According to r²SCAN, Li2BeGeSe4 (space group #82) has a volume per atom of 21.6 Å³/atom.

At the r²SCAN level, Sr3Ir4Pb13 (space group #223) shows a theoretical E_g of 0.00 eV.

At the r²SCAN level, the (11-20) surface of MgHfO3 (space group R3c) shows an ionization potential of 6.81 eV.

According to diffusion Monte Carlo on cohesion (with LDA's fixed nodes), NaSrPO4 (space group #169) has a DMC cohesive energy of 5.36 eV/atom.

At the r²SCAN level, the (100) surface of Ca4Al6O13 (space group I-43m) shows a surface energy of 1.68 J m-2.

According to r²SCAN, Er3NiSi3 (space group C2/m) has a formation energy of -0.88 eV/atom.

According to r²SCAN, FeZn (space group #123) has a magnetic moment of 1.26 μB/atom.

At the r2SCAN+rVV10 level, an As2TeSe2(201) slab (space group #12) shows an ionization potential of 5.29 eV.

According to r²SCAN, Ti7Ni3 (space group #123) has a magnetic moment of 0.00 μB/atom.

According to r²SCAN, the (001) surface of Fe8Co2Cu (space group C2/m) has a vacuum work function of 4.09 eV.

According to HSE, Rb2NaAlO3 (space group #12) has a theoretical E_g (direct) of 4.38 eV.

According to HSE, NaCaP (space group #189) has a theoretical E_g (direct) of 2.04 eV.